{"formula": "Al1 Cu1", "sg": "R-3m", "case": "neutral aluminum vacancy (V_{Al}), supercell size: 32 atoms, chemical potential limit: Al-rich", "xc": "PBE+D3(BJ)", "remark": "doubtful: it includes the strain energy of another functional's geometry", "formation energy [eV]": 1.65}
{"formula": "In1 N3 Sc2", "sg": "C2/m", "case": "neutral nitrogen vacancy (V_{N}) (site 2 of 4), 24-atom simulation cell, with respect to the elemental phases", "xc": "GGA-PBEsol", "formation energy [eV]": 2.57}
{"formula": "ordered AlAs0.5Sb0.5", "sg": "R3m", "case": "neutral aluminum vacancy (V_{Al}) (next to 1 As and 3 Sb), 28-atom simulation cell, with respect to the elemental phases", "xc": "MACE-MPA-0 (machine-learned potential)", "formation energy [eV]": 1.74}
{"formula": "N2 Ta1 W1", "sg": "Imm2", "case": "neutral tungsten on the tantalum site (W_{Ta}), 32-atom simulation cell, with respect to the elemental phases", "xc": "GGA-PBE", "formation energy [eV]": 2.29}
{"formula": "Ba1 Cu2 Se2", "sg": "I4/mmm", "case": "neutral selenium vacancy (V_{Se}), 25-atom simulation cell, with respect to the elemental phases", "xc": "GGA-PBEsol", "formation energy [eV]": 2.57}
{"formula": "dhcp Pd", "sg": "P63/mmc", "case": "neutral Pd vacancy (site 1 of 2), under +1% of biaxial strain in the (0001) plane, 36-atom cell, from the pure elements", "xc": "GFN1-xTB (tight binding)", "formation energy [eV]": 0.83}
{"formula": "As1 B1 Ga1 P1", "sg": "R3m", "case": "neutral phosphorus interstitial (P_{i}), 28-atom simulation cell, with respect to the elemental phases", "xc": "GGA-PBEsol", "formation energy [eV]": 1.14}
{"formula": "Cd1 Mg2 O6 Zn3", "sg": "R3", "case": "neutral magnesium interstitial (Mg_{i}), 24-atom simulation cell, with respect to the elemental phases", "xc": "PET-OMat-S+D3(BJ) (machine-learned potential)", "formation energy [eV]": 0.68}
{"formula": "ordered Ge0.5Si0.5O2", "sg": "Pc", "case": "neutral germanium on the silicon site (Ge_{Si}), 24-atom simulation cell, with respect to the elemental phases", "xc": "r2SCAN meta-GGA", "remark": "doubtful: it includes the strain energy of another functional's geometry", "formation energy [eV]": 3.60}
{"formula": "ordered TiGe0.5Si1.5", "sg": "C222", "case": "neutral germanium on the titanium site (Ge_{Ti}) (site 1 of 3), 24-atom simulation cell, with respect to the elemental phases", "xc": "r2SCAN meta-GGA", "remark": "doubtful: it includes the strain energy of another functional's geometry", "formation energy [eV]": 4.70}
{"formula": "α-Si3N4", "case": "neutral silicon vacancy (V_{Si}) (site 2 of 2), supercell size: 28 atoms, chemical potential limit: N-rich", "xc": "LAK", "remark": "doubtful: it includes the strain energy of another functional's geometry", "formation energy [eV]": 8.50}
{"formula": "O5 Ta2", "sg": "Cm", "case": "neutral oxygen vacancy (V_{O}) (site 11 of 11), supercell size: 42 atoms, chemical potential limit: Ta-rich", "xc": "r2SCAN+rVV10", "remark": "doubtful: it includes the strain energy of another functional's geometry", "formation energy [eV]": 0.71}
{"formula": "ordered Al0.5Ga0.5BP2", "sg": "P3m1", "case": "neutral boron on the phosphorus site (B_{P}) (site 2 of 4), 32-atom simulation cell, with respect to the elemental phases", "xc": "GGA-PBE", "remark": "doubtful: it includes the strain energy of another functional's geometry", "formation energy [eV]": 1.40}
{"formula": "monoclinic LiBO2", "case": "neutral boron vacancy (V_{B}), 32-atom simulation cell, with respect to the elemental phases", "xc": "GGA-PBEsol", "formation energy [eV]": 10.89}
{"formula": "SnPb2Si3Ge6", "sg": "P31m", "case": "neutral Pb-on-Si antisite (next to 3 Ge and 1 Pb), 36-atom cell, from the pure elements", "xc": "PET-OMat-S (machine-learned potential)", "formation energy [eV]": 0.08}
{"formula": "ordered PbS0.5Se0.5", "sg": "P4/mmm", "case": "neutral selenium on the lead site (Se_{Pb}) (next to 2 S and 4 Se), 32-atom simulation cell, with respect to the elemental phases", "xc": "GGA-PBE", "remark": "doubtful: it includes the strain energy of another functional's geometry", "formation energy [eV]": 2.43}
{"formula": "ordered Cs0.25K0.75I0.25Br0.75", "sg": "Pm-3m", "case": "neutral cesium vacancy (V_{Cs}), 32-atom simulation cell, with respect to the elemental phases", "xc": "r2SCAN+rVV10", "remark": "doubtful: it includes the strain energy of another functional's geometry", "formation energy [eV]": 5.47}
{"formula": "Cs2 Te3", "sg": "Cc", "case": "neutral tellurium vacancy (V_{Te}) (7-fold site), supercell size: 30 atoms, chemical potential limit: Cs-rich", "xc": "PET-OMat-S (machine-learned potential)", "formation energy [eV]": -0.73}
{"formula": "sinoite (Si2N2O)", "case": "neutral nitrogen vacancy (V_{N}), 30-atom simulation cell, with respect to the elemental phases", "xc": "PET-OMat-S (machine-learned potential)", "formation energy [eV]": 5.15}
{"formula": "Ge3N4", "sg": "P31c", "case": "neutral N interstitial, 28-atom cell, Ge-rich", "xc": "DFT-LDA", "remark": "doubtful: it includes the strain energy of another functional's geometry", "formation energy [eV]": 4.03}
{"formula": "MgAg", "sg": "R-3m", "case": "neutral Mg vacancy, 32-atom cell, Ag-rich", "xc": "DFT-LDA", "formation energy [eV]": 0.77}
{"formula": "Al10 Mo1 Nb1", "sg": "P312", "case": "neutral aluminum vacancy (V_{Al}) (site 3 of 5), 36-atom simulation cell, with respect to the elemental phases", "xc": "rev-vdW-DF2", "remark": "doubtful: it includes the strain energy of another functional's geometry", "formation energy [eV]": 1.80}
{"formula": "Nb1 S8 Sn1 W2", "sg": "P-6m2", "case": "neutral tin on the sulfur site (Sn_{S}) (site 1 of 4), 36-atom simulation cell, with respect to the elemental phases", "xc": "r2SCAN+rVV10", "formation energy [eV]": 3.13}
{"formula": "CdNiO2", "sg": "R-3m", "case": "neutral Cd-on-Ni antisite, 28-atom cell, from the pure elements", "xc": "GGA-PBE", "remark": "doubtful: it includes the strain energy of another functional's geometry", "formation energy [eV]": -0.43}